Computed values

r2SCAN+U run on MnAl₂O₄ spinel (100) surface in Fd3̄m, #227, terminated by a half-occupied layer of Mn over 2 O, from the bulk band edges finished: ionization potential = 5.34 eV